First-principles data

1. Zn2Cd3S3Se2 (space group Cm, no. 8): revPBE+D3(BJ) (remark: doubtful: it includes the strain energy of another functional's geometry) Cd5S3Se2–Zn5S3Se2 mixing energy (Cm endmembers as reference) 9.896 meV per atom